Computed values

1. Ir4NiSi2 [R-3m], +1.5% isotropic strain within the (0001) plane: r2SCAN (remark: without LO-TO splitting) highest zone-center phonon frequency 376 cm-1
2. ordered Al0.25Ga0.75N [Pmm2]: r2SCAN density 5.449 g/cm³, mean distance to the nearest neighbour 1.916 Å, lattice constant a 3.158 Å, lattice constant b 6.317 Å, lattice constant c 4.463 Å, mean distance from the Al site to its 4 nearest neighbours 1.894 Å
3. GeHg2Te4 [I-4]: r2SCAN volume 34 Å³/atom
4. AgAuS2 [C2/m]: vdW-DF (remark: doubtful: it relaxed to a cell whose proportions differ from the given one's by over 8%; without LO-TO splitting) highest zone-center phonon frequency 288 cm-1
5. MoTaV6 [P4/mmm]: PBEsol bulk modulus 206 GPa
6. CdIrSr2 [Cm], +2.25% isotropic strain within the (001) plane: MACE-MPA-0 (machine-learned potential) energy relative to the unstrained cell 9.470 meV/atom, mean in-plane stress, positive in tension 1.784 GPa
7. Cl2La2OS3Sn2 [Pm]: PBEsol lowest optical phonon at the zone centre (negative if imaginary) 33.54 cm⁻¹, mean electronic relative permittivity 5.432, long-wavelength refractive index (mean over directions) 2.331
8. HgMgSeTe [Cm]: WC calculated band gap 0.0 eV
9. AgLiPd2Zr2 [Amm2]: WC formation energy -0.4 eV/atom
10. InScY [P4/nmm]: HSE06 density of states within about 0.2 eV of the Fermi level 0.760 states/eV per atom
11. Ag5Al3 [Cmmm]: MS1 density of states within about 0.2 eV of the Fermi level 0.204 states/eV per atom
12. AlMgZr2 [I4/mmm]: PBEsol resistivity times mean free path, ρλ (mean over directions) 10.70 10⁻¹⁶ Ω m², resistivity times mean free path, ρλ (in the basal plane) 8.763 10⁻¹⁶ Ω m², resistivity times mean free path, ρλ (along c) 19.18 10⁻¹⁶ Ω m², Poisson's ratio (Hill average) 0.311, longitudinal speed of sound in a polycrystal 5.369 km/s, transverse speed of sound in a polycrystal 2.810 km/s